{"formula": "MgPbS2", "sg": "Pmmn, no. 59", "case": "ε_[100] = -1%, uniaxial", "xc": "DFT (LDA)", "calculated band-gap energy [eV]": 1.01}
{"formula": "SrPbTi2O6", "sg": "I4mm, no. 107", "case": "under uniaxial strain of +1.5% in the [100] direction, other dimensions fixed", "xc": "PET-MAD-S 1.6+D3(BJ) (machine-learned potential)", "strain energy [meV/atom]": 2.591, "applied uniaxial stress (σ > 0 for tension) [GPa]": 4.473}
{"formula": "Pb3STe2", "sg": "I4/mmm, no. 139", "case": "+0.8% biaxial strain parallel to (001)", "xc": "DFT (r2SCAN)", "perpendicular strain ε⊥ along the (001) normal [%]": -0.144}
{"formula": "WNbMo2", "sg": "Imm2, no. 44", "xc": "DFT-PBEsol", "ΔEf [eV atom⁻¹]": -0.09}
{"formula": "PdAu4Cu3Sn4", "sg": "C2/m", "case": "-2.4% uniaxial strain along [001]", "xc": "DFT (LDA)", "density of states within about 0.4 eV of the Fermi energy [states/eV per atom]": 0.320, "applied uniaxial stress (σ > 0 for tension) [GPa]": -3.178}
{"formula": "YSc2InN4", "sg": "I-4m2, no. 119", "xc": "PET-OMAD-S (machine-learned potential)", "remark": "without LO-TO splitting", "top zone-centre optical mode [cm^-1]": 514}
{"formula": "InGaAl2Sb4", "sg": "P-4m2, no. 115", "xc": "DFT-PBE", "GH [GPa]": 26.09, "isotropic Young's modulus in the Voigt–Reuss–Hill (VRH) scheme [GPa]": 65.61, "second-order elastic constant C11 [GPa]": 84.76, "second-order elastic constant C12 [GPa]": 17.84, "second-order elastic constant C13 [GPa]": 32.76}
{"formula": "YScB2N4", "sg": "Cm, no. 8", "xc": "DFT (LDA)", "remark": "doubtful", "directional harmonic mean hole mass ⟨1/mh*⟩⁻¹ [m_e]": 1.156}
{"formula": "Pt6InBi", "sg": "P4/mmm, no. 123", "case": "ε_[001] = -0.75%, uniaxial", "xc": "DFT-PBE", "lattice parameter a [angstrom]": 4.116, "lattice parameter c [angstrom]": 8.162, "density [g/cc]": 17.95, "nearest-neighbor distance averaged over all atoms [angstrom]": 2.864, "shortest Bi nearest-neighbour distance [angstrom]": 2.910, "largest Bi–ligand distance in the first coordination shell [angstrom]": 2.949}
{"formula": "PbVS3", "sg": "P63/mmc", "xc": "DFT (LDA)", "total magnetic moment per atom [μ_B/atom]": 0.08}
{"formula": "Ba2YPaO6", "sg": "Fm-3m, no. 225", "case": "at 2.5 gigapascals", "xc": "hybrid DFT (HSE06)", "calculated band-gap energy [eV]": 5.55}
{"formula": "B2 LuAu", "sg": "Pm-3m, no. 221", "case": "+3% biaxial strain parallel to (001)", "xc": "DFT-PBEsol", "average vF [10⁵ m/s]": 6.950, "average in-plane stress (tensile positive) [GPa]": 4.009}